Calculated properties

RbCuSiS3 (C2/c)
functional: r2SCAN+rVV10
density: 3.40 g/cm³
energy above competing phases: 29 meV/atom
cohesive energy: 4.09 eV/atom

(001)-oriented NaCa$_{3}$AlAs$_{2}$Se$_{2}$ surface (P2$_{1}$/c)
functional: r2SCAN+rVV10
ionization energy: 3.6 eV